First-principles data

When the (10-10) surface of Zr6CO [R32] (ending in Zr6CO over Zr6CO) is calculated with r2SCAN, the surface energy is 1.99 J/m2.
When a selenium vacancy defect in Bi2GeSe4 [No. 166] (site 6c at 0 0 0.13) is calculated with HSE06 (remark: further charges may be stable), the (+2/+1) defect level above the top of the valence band is 0.86 eV, the (+2/+1) defect level below the bottom of the conduction band is 0.00 eV, the (+1/0) defect level above the top of the valence band is 0.86 eV and the (+1/0) defect level below the bottom of the conduction band is 0.00 eV.
When a self-trapped hole in BaZnAsF [No. 129] is calculated with r2SCAN (remark: no self-trapped carrier was found), the E_trap is 0.00 eV.
We ran r2SCAN+rVV10 on BaGa2As2(100) [No. 14] (outermost layer Ba, subsurface As) and found that its half the trace of the surface stress tensor (tensile positive) is 0.3 N/m.
We ran DD-RSH-CAM on sulfur on the oxygen site in kappa-aluminum oxide (site 4a at 0.02 0.82 0.13) (remark: further charges may be stable) and found that its (+4/+2) defect level above the top of the valence band is 2.51 eV, its (+4/+2) defect level below the bottom of the conduction band is 6.57 eV, its (+2/0) defect level above the top of the valence band is 3.01 eV and its (+2/0) defect level below the bottom of the conduction band is 6.07 eV.
We ran r2SCAN+rVV10 on Ag2SnSe3 [No. 44] and found that its Sn–Se nearest-neighbor distance is 2.51 Å and its Ag–Se nearest-neighbor distance is 2.61 Å.
We ran r2SCAN with HSE06 band edges on an interstitial chromium atom in hawleyite (cadmium sulphide) (remark: further charges may be stable) and found that its N_unpaired (q = +3) is 3, its N_unpaired (q = +2) is 4 and its N_unpaired (q = +1) is 5.
When the (10-10) surface of SrAg5 [P6/mmm] (ending in half a plane of Ag over 2 Ag) is calculated with r2SCAN, the work function Φ is 4.17 eV.
When a bismuth vacancy defect in Bi6Ti3TeO18 [No. 1] (site 1a at 0.28 0.48 0.61) is calculated with r2SCAN with HSE06 band edges, the (+1/0) defect level above the top of the valence band is 0.70 eV and the (+1/0) defect level below the bottom of the conduction band is 3.05 eV.
We ran r2SCAN on a self-trapped hole in KNaS [No. 62] and found that its E_trap is 0.27 eV, its level energy relative to the VBM (E − E_VBM) is 0.77 eV, its lattice distortion energy is 0.50 eV and its hopping activation energy E_a is 0.05 eV.
We ran r2SCAN on BaLa2ZnO5(101) [No. 140] (outermost layer a half-occupied layer of O, subsurface La) and found that its onset of empty surface states below the bulk CB edge is 0.48 eV and its half the trace of the surface stress tensor (tensile positive) is -0.3 N/m.
We ran HSE06 on carbon on the oxygen site next to chlorine on the oxygen site in monoclinic zirconium dioxide (remark: the host may rearrange around C_O–Cl_O(+7); C_O–Cl_O(+7) may not be converged; C_O(+6) may not be converged; the host may rearrange around Cl_O(+3); a level of C_O–Cl_O may be missing) and found that its pair binding energy for Fermi level at the host's own trapped hole's level (energy released on pairing) is -0.97 eV.
We ran r2SCAN+U on a random alloy of Lu0.75Y0.25VO3 [Pnma] and found that its formation energy per atom is -3.26 eV atom⁻¹.
We ran r2SCAN with HSE06 band edges on an oxygen vacancy defect in α-magnesium sulfate (site 8g at 0.23 0.46 0.25) (remark: further charges may be stable) and found that its spectral width of the emission at T = 300 K (e⁻ capture, initial q = +1) is 1.03 eV.
We ran r2SCAN+U on a learned potential's paths on Ba migration by the vacancy mechanism in double perovskite Ba2NiMoO6 [Fm-3m] (charge: 2, path: the easiest) and found that its diffusion energy barrier is 4.29 eV.
When the (001) surface of CuAl [P21/m] (ending in Al over Cu) is calculated with r2SCAN, the work function Φ is 4.56 eV.
We ran r2SCAN with HSE06 band edges on an yttrium antisite on the germanium site in pyrochlore yttrium pyrogermanate (in the growth that favours it most) (remark: further charges may be stable) and found that its defect formation energy at the valence band maximum (q = +1) is 3.47 eV, its defect formation energy at the valence band maximum (q = 0) is 3.14 eV and its defect formation energy at the valence band maximum (q = -1) is 4.42 eV.
We ran r2SCAN+U on beta-chromium arsenate(010) (outermost layer a half-occupied layer of Cr, subsurface O) and found that its onset of empty surface states below the bulk CB edge is 0.55 eV and its half the trace of the surface stress tensor (tensile positive) is -0.9 N/m.
We ran PBE0 on magnesium on the zinc site next to an indium vacancy defect in IGZO (InGaZnO4) [No. 10] (an ordered alloy) (remark: Mg_Zn–v_In(-2) can rearrange into a lower defect; Mg_Zn–v_In can rearrange into a lower defect) and found that its metastable (−1/−2) defect level above the top of the valence band is 1.63 eV.
When the (110) surface plane of vanadium tetraphosphide (VP4) [No. 15] (outermost layer a half-occupied layer of P, subsurface P) is calculated with r2SCAN, the calculated surface gap is 0.29 eV.
We ran r2SCAN with HSE06 band edges on Sn on Sb's site in MgSb2O4 [P42/mbc] (remark: further charges may be stable) and found that its N_unpaired (q = 0) is 1 and its N_unpaired (q = -1) is 0.00.
When nitrogen on the oxygen site in Ba2SrWO6 [No. 12] (site 8j at 0.04 0.27 0.32, in the growth that favours it most) is calculated with r2SCAN with HSE06 band edges, the formation energy with the Fermi level at midgap is 1.78 eV.
When a neutral cerium vacancy defect in skutterudite CeRu4As12 (Ce-rich) is calculated with r2SCAN, the unrelaxed formation energy E_f is 5.76 eV and the change in total magnetic moment is 0.7 Bohr magnetons.
When copper interstitial migration in indium phosphide (InP) (zinc-blende, +1 charge state) is calculated with r2SCAN, the activation energy for 3D migration is 0.75 eV.
When Cu2HgSnSe3S(11-1) [No. 8] (outermost layer S, subsurface Cu) is calculated with r2SCAN, the work function Φ is 6.00 eV.
We ran r2SCAN+rVV10 on C6H16Ag2Cl4N2(10-2) [No. 14] (outermost layer 2 H (out of 3 H), subsurface C, H (out of 3 H) and Cl) and found that its vertical relaxation of surface hydrogen (negative towards the centre of the slab) is 0.03 Å.
We ran r2SCAN+rVV10 with HSE06 band edges on a phosphorus vacancy defect in K2AuP [No. 63] (in the growth that favours it most) and found that its defect formation energy at the valence band maximum (q = +1) is -0.01 eV and its defect formation energy at the valence band maximum (q = 0) is 1.45 eV.
When aluminum on the silicon site in Li2In2SiSe6 [No. 9] is calculated with r2SCAN+rVV10 with HSE06 band edges, the 0–0 transition energy for electron capture starting from charge state 0 is 1.81 eV, the E_rel (e⁻ capture at q = 0) is 0.76 eV, the avg. phonon energy (e⁻ capture at q = 0) is 22 meV, the lower-bound estimate of the Huang–Rhys parameter S for electron trapping in charge state 0 is 34.5, the classical barrier for electron capture by multiphonon emission at a center of charge 0 is 0.36 eV and the PL band maximum ħω_max for radiative capture of a CBM electron in charge state 0 is 1.05 eV.
When Ta6S(001) [No. 2] (outermost layer TaS, subsurface Ta) is calculated with r2SCAN, the surface energy is 1.90 J/m2.
We ran r2SCAN+rVV10 on alpha-uranyl hydroxide(001) (outermost layer OH, subsurface O) and found that its vertical relaxation of surface hydrogen (negative towards the centre of the slab) is 0.09 Å and its vertical relaxation of surface oxygen (negative towards the centre of the slab) is 0.03 Å.
We ran r2SCAN on an interstitial hydrogen atom next to an interstitial hydrogen atom in rock-salt magnesium oxide and found that its (+2/0) defect level above the top of the valence band is 2.61 eV and its (0/−2) defect level above the top of the valence band is 5.29 eV.
We ran HSE06 on calcium on the neodymium site in neodymium hydroxysulfate (Nd(SO4)(OH)) [No. 14] (remark: further charges may be stable; 4f levels left out) and found that its (0/−1) defect level above the top of the valence band is 0.98 eV and its (0/−1) defect level below the bottom of the conduction band is 6.40 eV.